First-principles data

| Crystal | System | Theory | Remark | lg of the substrate-to-substrate uptake rate ratio, Ru(0001) divided by TiO2, T = 250 °C | lg of the substrate-to-substrate uptake rate ratio, Ru(0001) divided by TiO2, T = 350 °C |
|---|---|---|---|---|---|
| bare Ru(0001) versus amorphous TiO2 with 4.1 OH per nm² | initial uptake of bis(2,4-dimethylpentadienyl)ruthenium with no inhibitor, precursor at 10 Pa | transition-state theory on rev-vdW-DF2//r2SCAN+rVV10 (no better than guessing on published processes) | this method missed its lab check on sticking probabilities; first steps on ideal surfaces, not a film's selectivity; one patch of a glass that a learned potential made; this approach missed its lab check on selectivity; uptake on Ru(0001) may be too high | 3.9 | 3.5 |